crystal  space group  system  functional  remark  classical capture barrier from the configuration-coordinate curves (electron capture at charge -1) [eV]  Marcus capture barrier (electron capture at charge -1) [eV]  classical capture barrier from the configuration-coordinate curves (hole capture at charge -2) [eV]  Marcus capture barrier (hole capture at charge -2) [eV]
wurtzite GaN  P63mc  Li on Ga's site next to Mg on Ga's site, net spin 2 μB at charge -1 and 1 μB at charge -2  HSE06  the pair isn't bound at some charges; from an extrapolated curve; such barriers missed their lab check, and real ones can be far lower  0.67  0.94  0.12  0.04